Within RPBE + defect scattering theory, interstitial Cl in Zr3Al (Pm-3m) (remark: not checked against measurements) is found to have a Δρ_0/c in the dilute limit of 36.0 μΩ cm per at.%.
Within r2SCAN+rVV10//rev-vdW-DF2, C overlayer of adatoms on Si-terminated Mo5Si3(110) (slab cell with a surface area of 1.01 nm²) (remark: not checked against measurements) is found to have a mean formation energy per adsorbate at 1.0 per nm², against CH4(g) and H2(g) of 2.29 eV.
Within PBE0-D3(BJ)//ωB97X-D3(BJ), the vapor-phase ligand metathesis of Rh(CH2CHCH2)(CO)2 with SiH2Cl2 giving RhCl(CO)2 and SiH2ClCH2CHCH2 (remark: not checked against measurements) is found to have a Δ_rH(298 K) of 112.7 kJ/mol.
Tetrakis(dimethylamido)zirconium adsorbed on Cu2O(100) with 5.6 bridging OH/nm² (model of native copper oxide) (at a gas pressure of 10 Pa, in a 1.43 nm² simulation cell) was studied in transition-state theory on r2SCAN+rVV10 (remark: not checked against measurements; includes a rearrangement of the surface), where its log10 of the equilibrium site occupancy (fraction of sites) by the intact molecule at 250 °C, neglecting reactions equals -2.8.
The reaction SnH4(g) → SnH3* + H* (dissociative adsorption) at the two atoms of one dimer (bare Si and bare Si) on 2×1-reconstructed clean Si(001) (in-plane supercell area 2.36 nm²) was studied in rev-vdW-DF2//r2SCAN+rVV10 (remark: r2SCAN+rVV10 missed its lab check on barriers; a barrierless path may exist), where its E_a (relative to the adsorbed state) equals 0.04 eV, its apparent barrier referenced to separated reactants equals -0.57 eV and its reverse activation barrier E_a(rev) equals 1.79 eV.
Within r2SCAN+rVV10, the etch step (*CH2)(*O)2SiF + H2O(g) → (*O)2SiF(OH) + *CH3 (H2O breaking the Si-C back bond; CH2 in place of one of the site's O neighbours) on α-cristobalite SiO2(101) with a single-silanol density of 4.9 × 10^14 cm⁻² (1.63 nm² slab cell) is found to have an atomic charge of the reacting Si atom at the transition state from Bader analysis of 3.29 e, an atomic charge of the reacting C atom at the transition state from Bader analysis of -1.40 e, an atomic charge of the reacting O atom at the transition state from Bader analysis of -1.35 e and an atomic charge of the reacting H atom at the transition state from Bader analysis of 0.49 e.
Y_In in bixbyite diindium trioxide (charge +1, spin 1/2, on the In site with 6 O at a mean 2.19 Å, about C2 symmetry, nucleus: In with 6 O at 2.15 to 2.18 Å, 2.15 Å from the atom with the most spin) was studied in DFT-HSE06 (remark: the isotropic part lacks core polarization), where its principal ¹¹⁵In hyperfine coupling constant of smallest magnitude equals -242 MHz, its indium-115 hyperfine tensor eigenvalue with the second-largest absolute value equals -249 MHz and its largest-magnitude principal value of the ¹¹⁵In hyperfine tensor equals -268 MHz.
HfCl4 adsorbed on a full inhibitor layer of butanal (bound by butanal + H* → C4H9O*; 3.0 per nm²), less one molecule per cell, on hydroxylated m-ZrO2(-111) with 4.5 × 10¹⁴ bridging OH/cm² (in-plane cell area 1.33 nm²) was studied in r2SCAN+rVV10 (remark: not checked against measurements; includes a rearrangement of the surface), where its non-dissociative adsorption energy (negative if bound) equals -2.94 eV.
Within DFT-r2SCAN, an extra Co atom in fluorosilicate glass (SiOF) with 7% F (charge +2, mean over cells' lowest sites) (remark: this method missed its lab check; the glass is a bond-switching model) is found to have a distance from Co to its nearest neighbor of 2.00 Å.
The etch step *WO2 + *F → WO2F(g) (the W is an adatom, and takes F from the terrace) on F-covered W(110) (3.5 F atoms per nm² on the terrace) (1.13 nm² slab cell) was studied in r2SCAN+rVV10 (remark: not checked against measurements; a higher saddle may lie on the way; the open-shell product is less sure), where its effective activation energy E_a,eff (largest uphill climb from any state to a later one, desorption included) equals 5.73 eV.
a 5-layer stack of WSe2 in AbA CaC AbA CaC AcA stacking (sites lettered from the bottom, anions in capitals) was studied in DFT (LDA) (remark: not checked against measurements; the LDA lacks long-range dispersion), where its interlayer binding energy per interface equals 12.68 meV Å⁻².
Within PBE0-D3(BJ), gaseous Ti(C6H6)2 is found to have a μ_D of 0.00 D, a HOMO energy of -4.35 eV, a theoretical HOMO-LUMO gap of 3.21 eV, a zero-point correction of 530.1 kJ/mol and a standard molar entropy at 298 K of 394 J/(mol K).
the gas-phase dissociation GaMe2(CF3)⁺ → GaMe2⁺ + CF3 was studied in ωB97M-V//ωB97X-D3(BJ) (remark: not checked against measurements), where its energy change on dissociation at 0 K equals 0.21 eV.
An inhibitor layer of N,N-dimethylaniline (bound by PhNMe2 → C8H10N* + ½ H2) on clean Mo(110) (A = 1.54 nm², θ = 0.7 molecules nm⁻²) was studied in r2SCAN+rVV10, where its work function Φ equals 3.81 eV.
Within ωB97X-D3(BJ), the gas-phase conversion of Pt(CH2CHCH2)2 to Pt(CH2CHCH2)(NH2NH) via protonolysis by N2H4 with release of CH3CHCH2 is found to have a Pt–C bond distance (reacting bond, first reactant) of 2.11 Å, a first-reactant Mayer bond order for the Pt–C bond that undergoes reaction of 1.77, a q(Pt) (Hirshfeld, reactant 1) of 0.27 e, a R_H–N (reacting bond in reactant 2) of 1.02 Å and a Mayer bond index for the H-N bond that reacts in the second reactant of 0.99.
the gas-phase reaction TiCl3(NHMe) → TiHCl3 + HN=CH2 was studied in PBE0-D3(BJ) (remark: not checked against measurements; the saddle lies below the separated products), where its one-step enthalpy of the transition state relative to the reactants at 298 K equals 215.3 kJ/mol and its one-step activation entropy at 298 K and 1 bar equals -12 J/(mol K).
The reaction Si-H + HBr → Si-Br + H2 of one molecule with one Si-H bond in hydrogenated amorphous silicon carbonitride (a-SiCN:H, 39 at.% H, Si36N22C28H54 cell) (lowest value found among bonds of this type) was studied in r2SCAN+rVV10 (remark: barely checked against measurements; the glass is a bond-switching model; probably about 0.2 eV too low, to judge by coupled cluster on molecules), where its E_TS (vs. free gas + empty glass) equals 0.32 eV.
Within ωB97M-V without VV10//ωB97X-D3(BJ), gaseous VO2F (name: fluorodioxovanadium) is found to have a magnitude of the dipole moment of 2.18 D.
wurtzite-type Al0.75Sc0.25N with yttrium substituted on 16.7% of the cation sites ((0001) film, ε_xx = ε_yy = +2%, single SQS cell (Al28Sc12Y8N48), single ferroelectric domain) was studied in DFT (LDA) (remark: not checked against measurements), where its piezoelectric modulus e33 equals 3.57 C/m2, its piezoelectric modulus e31 equals -0.83 C/m2, its piezoelectric modulus e15 equals -0.18 C/m2 and its e31,eff of a substrate-clamped thin film equals -3.99 C/m2.
Within r2SCAN-D4//ωB97X-D3(BJ), the CBr3⁺ + H + 2e⁻ channel in electron ionization of gaseous CHBr3 is found to have a reaction threshold energy from thermochemistry at 0 K of 11.51 eV.
Within r2SCAN on r2SCAN+rVV10 geometries, reacted butanal (turned into C4H10NO (with NH2 from the slab, on Si)) on β-Si3N4 (0001) with surface densities of 6.0 nm⁻² for NH2 and 6.0 nm⁻² for NH (coverage 0.67 × 10¹⁴ cm⁻²) (remark: other products may be lower) is found to have a vacuum level (VL) shift due to the adsorbate, referenced to the adsorbate-free surface of -0.14 eV.
Within DFT (LDA), Sr2TiO4:Sn (Ruddlesden-Popper structure, 1 Sn in place of Ti per 4 f.u.) (stress-free, space group P4/m, the ideal Ruddlesden-Popper cell's axes a ≤ b, single domain at 0 K and fixed strain) (remark: the same calculation in r2SCAN+rVV10 missed its lab check) is found to have a directionally averaged static relative permittivity ε_r of 52.1, an a-axis static dielectric constant of 69.5, a static relative permittivity along the b axis of 69.5 and a static permittivity parallel to the c axis of 17.3.
Within DFT-PBEsol, Mn at the Rh(111)/TaN(0001) coincidence interface with Ta-terminated WC-type TaN (1.00 nm² of interface per solute atom, surface cell ratio 16:13, relative rotation 13.9°, residual TaN strain 1.5% / 1.5%) (remark: not checked against measurements; an idealized interface, with no sites tried inside the TaN) is found to have a segregation energy at the most stable site, relative to a substitutional site in bulk Rh (negative = favorable segregation) of 0.05 eV.
Within CCSD(T)//PBE0-D3(BJ), the gas-phase reaction CoCl(CO)4 → Co(CO)4 + Cl (remark: a ground state's spin is unsure; a large T1 diagnostic) is found to have a bond strength as the dissociation enthalpy at T = 298 K of 246.5 kJ/mol.